DFT results

Task: estimate the DD-PBE0 result for the F_O defect in a-In-Ga-O (In/Ga = 1/1) (at an O site originally bonded to In at 2.05 Å, In at 2.06 Å, In at 2.09 Å) (remark: a learned potential made the glass; not checked against measurements; one site in one model; the ion has left its site, so it's more like an interstitial near a neutral vacancy).
Answer: transition level ε(1-/1+) measured down from the CBM -0.19 eV

Q: What does r2SCAN+rVV10 give for Ta(NMe2)5 adsorbed on a free monolayer of MoS2, with one top S in 16 missing (coverage 0.72 per nm², intact) (remark: the gap nearly closes, so it's sensitive to the cell and method)?
A: The min. nonbonded d(H···S), H in adsorbate, S in surface is 2.78 Å.

Task: estimate the r2SCAN ΔSCF on r2SCAN+rVV10 geometries result for an O atom (in CO2; bonded to C, and to Si of the surface; accepting an H bond from O) of reacted CO2 (inserted into a surface Si-O bond) on SiO2 (amorphous, 4.1 surface OH per nm²) (coverage 0.69 per nm²) (remark: not checked against measurements; one small patch, and a learned potential made the glass; the surface is metastable, as it has a lower form; other products may be lower).
Answer: O 1s core-level shift (CLS) from the line of O bound to C in gas-phase CO2 -1.91 eV, O 1s initial-state shift vs. C-bound O in CO2(g) -0.07 eV and electronic relaxation part of the oxygen 1s XPS shift, referenced to O attached to C in CO2 vapour -1.84 eV

Q: What does harmonic transition-state theory on RPBE//rev-vdW-DF2 give for the reaction AlH(CH3)* → AlH* + CH3* on Al-terminated θ-CuAl2(001)?
A: The log10 k_f(200 °C) in s⁻¹ is 5.3, the log10 k_f(300 °C) in s⁻¹ is 6.5, the log10 k_f(400 °C) in s⁻¹ is 7.3 and the log10 of the reverse rate constant in s⁻¹ at 300 °C, per site at unit coverages is 8.2.

Q: What does PBEsol give for perovskite-phase SrZrO3 ((110) film at -2% biaxial strain, space group Pnma) (remark: not checked against measurements)?
A: The total-energy difference (strained minus stress-free cell) is 39.0 meV per formula unit and the ⟨σ_∥⟩ (tension positive) is -5.4 GPa.

Task: estimate the HSE06 result for extra B atom at an interstitial site in an Ru(0001)/a-HfO2/Ru(0001) sandwich (1.5 Å from the electrode's outer plane at interface 1, 10.5×10¹³ per cm²) (remark: one site in one model; run without spin).
Answer: electrons donated by the defect to the electrode (Bader) 0.31 and Bader charge of the B atom 0.68 e

Task: estimate the RPBE on rescaled r2SCAN geometries result for a free-standing (0001) slab, 0.9 nm thick, of Pd2Si (P-62m) (5 atomic layers, both faces Pd/Si-terminated and cut 1.75 Å above the next Pd/Si layer) (remark: not checked against measurements).
Answer: excess energy with respect to bulk at 0 K with diamond-cubic silicon as the reference for surplus atoms 0.218 eV atom⁻¹ and excess energy per unit nominal surface area at 0 K with diamond-structure silicon as the reference for surplus atoms 1.08 J m⁻²

Q: What does LDA on r2SCAN+rVV10 geometries give for a free-standing (011) film of 8 cation layers cut from polar orthorhombic (Pca21) Hf0.5Zr0.5O2 (polar axis c, Hf and Zr in alternate planes, at -1.5% biaxial strain, with 1 × (OH⁻ added on the positive face and H⁺ added on the negative face) per 36 Å² cell) (remark: not checked against measurements; rough, as the bare film leaves this phase)?
A: The H2O uptake energy of the bare film, normalised to the number of charge pairs placed on its faces (negative if favourable) is -1.179 eV.

Task: estimate the CCSD(T)//ωB97X-D3(BJ) result for the gas-phase reaction between GeCl4 and SiCl2 yielding the insertion product GeCl3SiCl3.
Answer: molar reaction enthalpy Δ_rH at T = 298 K -185.1 kJ/mol

Task: estimate the B2GP-PLYP-D3(BJ)//ωB97X-D3(BJ) result for gaseous Ru(CO)2 (name: dicarbonylruthenium) (remark: not checked against measurements).
Answer: IP_vert 7.89 eV, adiabatic IP 7.82 eV, adiabatic electron affinity (AEA) 1.38 eV and vertical electron detachment energy of the anion 2.25 eV

Q: What does r²SCAN give for a Ga atom (bonded to 5 O; 3.52 Å from the defect) at an O vacancy holding two H (charge +2; as one H on metal and a hydroxyl; the missing O was bonded to 1 In and 2 Ga; nearest metals Ga at 1.7 Å, In at 2.2 Å, Ga at 2.5 Å, Zn at 3.0 Å and Ga at 3.5 Å) in low-density amorphous InGaZnO4 (5.53 g/cm³) (remark: not checked against measurements; a learned potential made the glass; without the cell's charged background, about 0.2 eV higher per unit of positive charge; with the core hole its sign may differ)?
A: The initial-state Ga 1s core-level binding energy shift relative to the Ga average in the defect-free film is 0.51 eV and the initial-state Ga 1s core-level binding energy shift relative to the same atom in the defect-free structure is 0.08 eV.

Task: estimate the ωB97M-V//ωB97X-D3(BJ) result for the reaction Mo(C6H6)(CO)2⁺(g) → Mo(CO)2(g) + C6H6⁺(g) (remark: not checked against measurements; a ground state's spin is unsure).
Answer: fragmentation energy at 0 K 5.42 eV

Q: What does r²SCAN give for an In atom (neighbours O at 2.09, 2.11, 2.16, 2.20 and 2.21 Å; nearest metal In at 3.03 Å; 6.34 Å from the defect) at an O vacancy holding one H (charge 0; as H on metal; the missing O was bonded to 2 Ga and 1 Zn; nearest metals In at 1.9 Å, Zn at 2.2 Å, Ga at 2.7 Å, In at 3.0 Å and Ga at 3.1 Å) in amorphous In-Ga-Zn-O (In:Ga:Zn = 1:1:2) (remark: not checked against measurements; a learned potential made the glass; it may ionize in a larger cell; this method's Ga and In couplings were 30 to 70% too small in two measured radicals; the isotropic part lacks core polarization; this form is never the stable one in HSE06)?
A: The isotropic hyperfine interaction with the indium-115 nucleus is 67.3 MHz, the ¹¹⁵In hyperfine coupling tensor principal component (smallest in magnitude) is 66.8 MHz, the intermediate-magnitude principal value of the ¹¹⁵In hyperfine tensor is 66.8 MHz and the largest-magnitude principal value of the ¹¹⁵In hyperfine tensor is 68.2 MHz.

Task: estimate the r2SCAN+rVV10 result for a SrTiO3–CaTiO3 perovskite superlattice with (111) orientation (2 and 2 cation planes in turn, stress-free, space group P1, pseudocubic axes a ≤ b ≤ c) (remark: this method missed its lab check; functionals disagree on whether it's polar; the cell is polar, so this may be a frozen ferroelectric's response; omits the quantum motion that keeps real SrTiO3 non-polar).
Answer: frequency of the a-polarised soft phonon 30 cm⁻¹, frequency of the soft mode polarized along b 30 cm⁻¹, soft-mode frequency (E ∥ c) 30 cm⁻¹, soft-mode fraction of the ionic dielectric tensor component ε_ion,aa 0.15, ratio of the soft-mode dielectric strength to the ionic permittivity along b 0.72 and fraction of the c-axis ionic permittivity due to the soft mode 0.81

Q: What does r²SCAN give for TiN (Fm-3m) (under a constant hydrostatic pressure of 4 GPa, in tension along [111], other stresses relaxed, stress and strain counted from the hydrostatic state) (remark: past the first instability in r2SCAN)?
A: The lateral strain normal to both the tensile axis and [1-10] at 17.5% elongation is -3.1 %, the lateral strain normal to both the tensile axis and [1-10] at 20% elongation is -3.4 %, the lateral strain normal to both the tensile axis and [1-10] at 22.5% elongation is -3.6 %, the lateral strain normal to both the tensile axis and [1-10] at 25% elongation is -3.8 %, the lateral strain normal to both the tensile axis and [1-10] at 27.5% elongation is -3.9 % and the lateral strain normal to both the tensile axis and [1-10] at 30% elongation is -4.0 %.

Task: estimate the r2SCAN+rVV10//rev-vdW-DF2 result for SiBr2I2 adsorbed on Si-terminated Mo3Si(110) (remark: the same calculation in rev-vdW-DF2 missed its lab check on binding energies).
Answer: Gibbs adsorption energy within the harmonic approximation at 200 °C and 10 Pa -0.85 eV, Gibbs adsorption energy within the harmonic approximation at 300 °C and 10 Pa -0.57 eV and Gibbs adsorption energy within the harmonic approximation at 400 °C and 10 Pa -0.30 eV

Task: estimate the HSE06 result for a Ga dangling bond (backed by two As and one O) with added F near the interface of Al2O3 on cation-terminated In0.5Ga0.5As(001) (0.4 Å into the In0.5Ga0.5As from interface 1, the upper cation-terminated (001) face of In0.5Ga0.5As against Al2O3) (remark: one site in one model; the site was built around H, so may be tight; a lower structure may be missing; not checked against measurements).
Answer: defect passivation energy with a reservoir of F2 molecules and a mid-gap Fermi level in In0.5Ga0.5As (negative for an exothermic reaction) -3.87 eV and passivation reaction energy (negative if exothermic) from HF, releasing 1/2 H2 (Fermi level at mid-gap of In0.5Ga0.5As) -0.97 eV

Task: estimate the LDA result for polar orthorhombic Hf0.5Zr0.5O2 (space group Pca2₁) ((001) film at -1% biaxial strain, one quasi-random Hf16Zr16O64 cell, uniform polarization reversal with the polar and spacer layers swapping roles) (remark: the same calculation in r2SCAN+rVV10 missed its lab check; real films switch at far lower fields).
Answer: E_c,int from the path's maximum slope, forward direction 14.9 MV/cm and E_c,int from the path's maximum slope, backward direction 14.8 MV/cm

Q: What does rev-vdW-DF2 give for IrI2* dissociation to IrI* + I* on Si-terminated IrSi(011) (cell axes ordered b < a < c) (remark: this method missed its lab check)?
A: The E_TS − E_IS, with the adsorbed reactant as initial state is 0.29 eV.

Task: estimate the HSE06 result for the H_i-H_i complex in alpha-GaN (in its lowest form at each charge) (remark: the pair may not be bound; not checked against measurements).
Answer: charge-state +2 relaxation volume, Fermi level pinned to the valence band edge 12.4 Å3, relaxation volume for q = +2, E_F at the CBM 24.6 Å3, gradient of formation energy against tensile biaxial strain, (001) plane, charge +2, p-type limit (E_F at VBM) -240 meV/%, minimum ∂E_form/∂ε over orientations, uniaxial tension along [100] with lateral relaxation, charge state +2, Fermi level at E_v -97 meV/% and maximum strain derivative of the defect formation energy over orientations, uniaxial tension along [100], charge state +2, Fermi level at the VBM -74 meV/%

Task: estimate the transition-state theory on rev-vdW-DF2//r2SCAN+rVV10 result for the reaction OH* + PhPO3H2 → C6H6O3P* + H2O (with further changes of bonds; PhPO3H2 = phenylphosphonic acid) on a-HfO2 with an OH site density of 6.7 sites/nm² (1.19 nm² cell, gas at 10 Pa) (remark: this method missed its lab check on sticking probabilities; one patch of a glass that a learned potential made; with estimated vibrations).
Answer: k_B T² d ln k/dT for the reaction from the adsorbed state at 250 °C 0.10 eV, common logarithm of the forward reaction rate coefficient (per second, from the adsorbed state) at 250 °C 11.4 and log10 of the reaction probability at 250 °C 0.0

Q: What does r²SCAN give for an O atom (bonded to 2 Ga and 1 Zn at 1.80 to 2.03 Å) in amorphous Ga-Zn oxide (Ga:Zn = 2:1) (defect-free, quenched sample 2) (remark: such values missed their lab check; a learned potential made the glass)?
A: The ¹⁷O quadrupole coupling C_Q (eQV_zz/h) is 3.84 MHz and the electric field gradient asymmetry parameter is 0.65.

Task: estimate the r²SCAN result for the N_O defect in a-In-Ga-O (In/Ga = 2/1) (Fermi level at the conduction band minimum, against ½N2 and ½O2) (remark: a learned potential made the glass; not checked against measurements, and a related check on crystals missed; a single hole may be bound too weakly).
Answer: site-to-site variation (standard deviation) of ΔH_f for the defect with charge 0 0.14 eV

Task: estimate the PBEsol ΔSCF on r2SCAN+rVV10 geometries result for a Ti atom (bonded to 4 O, and to 2 Si of the surface) of intact adsorbed Ti(OMe)4 on p(2×2) asymmetric-dimer reconstruction of clean Si(100) (coverage 0.85 per nm²) (remark: its lab check passed, but had no case like this; its calibration, in a metal, may not carry over; less sure, as electrons probably drifted into a level that the hole pulls down; less sure for a transition metal in a compound).
Answer: Ti 2p3/2 core-electron binding energy (CEBE) from the adsorbate-free substrate's vacuum level on a scale anchored to one measured line 461.55 eV